Al3InAs4 in P-43m by a photovoltaic cell's simulation (drift-diffusion, with HSE06's gap and AMSET on r2SCAN's bands) => cell efficiency under the lamp 15.4 %, fill factor under the lamp 81 %, short-circuit current per watt under the lamp 179 mA/W, open-circuit voltage under the lamp 1.05 V
In6Rb2Cs in P4/mmm by the RPA on the volume (on r2SCAN's orbitals) => volume by the RPA 42.51 Å³ per atom
NaSrAuHgAs2 in P3m1 by r2SCAN+rVV10 => net moment 0.0 μB/atom
stannite SnZnAg2S4 by r2SCAN meta-GGA => density 4.78 g/cm³, energy above competing phases 20 meV/atom, cohesive energy 3.27 eV/atom; vs experimental value: SnZnAg2S4 (pirquitasite, I-4): density 4.822 g/cm³ (X-ray density, natural mineral)
Pt5Mg3F24 in R-3 by r2SCAN meta-GGA => net moment 0.1 μB/atom
Ge2Te3 in R-3m by rev-vdW-DF2 => net moment 0.0 μB/atom
AgCs2I in Fm-3m by r2SCAN meta-GGA => shear modulus 7 GPa, Young's modulus 16 GPa
Ga2MgGeO6 in R3 by r2SCAN meta-GGA => volume 10 Å³/atom
Fe3Zr in R3m by r2SCAN meta-GGA => volume 14 Å³/atom
CrB in Pnma, double counting: fixed, bands: pbesol, kelvin: 600 by PBEsol+DMFT at 600 K with a fixed double counting => magnetic ions' share of the states at the poorer edge of the gap by DMFT, taken as 0 if there is no gap or a wide band sets it 0.00 %
AlBe9Fe6Nb3Sc5 in R3m by r2SCAN meta-GGA => bulk modulus 110 GPa
Sr2LaTaO6 in Pc by the RPA on formation and cohesion (on r2SCAN's orbitals) => formation energy by the RPA -3.35 eV per atom
HfCa2H8 (11-23) in P-3m1 by r2SCAN meta-GGA (remark: perhaps lowered by a distortion) => surface energy 0.0 J/m2
Rh2O3 (10-17) in R-3c by r2SCAN meta-GGA (remark: may be polar) => surface energy 1.9 J/m2
Co2Sb2O5 in P21/c by r2SCAN+U+rVV10 => energy of formation -1.3 eV/atom
Ta2LiH6 in R-3m by r2SCAN meta-GGA => energy of formation -0.2 eV/atom
GaTiSbO6 in Imm2 by r2SCAN+rVV10 => net moment 0.0 μB/atom
Ba2Pd6InB in Fm-3m by r2SCAN meta-GGA => net moment 0.0 μB/atom
ZrAu2PtO5 in Pmn2_1 by r2SCAN meta-GGA => energy of formation -1.4 eV/atom
PtZnO2 in P4_2/mmc by r2SCAN meta-GGA => volume 12 Å³/atom
Ag2CuP in Cmmm by r2SCAN+rVV10 => volume 17 Å³/atom
AlFeCu2Te4 (101) in P-4m2 by r2SCAN+rVV10 (remark: may be polar) => surface energy 0.5 J/m2
SnCo6La12 in Im-3 by GGA-PBEsol => energy of formation -0.2 eV/atom
AgCoSe2O6 in P2_1/c by r2SCAN+U => density 5.56 g/cm³, energy above competing phases 28 meV/atom
Sm3S4 in I-43d by r2SCAN meta-GGA => energy of formation -2.3 eV/atom
OsFe2Mn2F15 in Cc by r2SCAN+U (remark: the magnetic order is undecided) => largest atomic moment 4.04 μB, magnetisation 0.00 T, size of the spin polarisation at Fermi level 0.00 %, lead of parallel spins over the best other order -70 meV per magnetic atom
Zn3O2 in Cm by r2SCAN meta-GGA => net moment 0.0 μB/atom
Au3Mn2Sb3 in P1 by r2SCAN+rVV10 => net moment 0.0 μB/atom
PdS2O7 in P-4n2 by HSE06 hybrid DFT => calculated band gap 1.5 eV
BaTlF5 in Pnma by G₀W₀@r2SCAN, before the exciton => calculated band gap by G0W0, before the exciton 5.82 eV
TiHf2N4 in Pbam by r2SCAN meta-GGA => net moment 0.0 μB/atom
RuIn2O5 in C2/m by r2SCAN meta-GGA => density 6.98 g/cm³, energy above competing phases 71 meV/atom, cohesive energy 4.70 eV/atom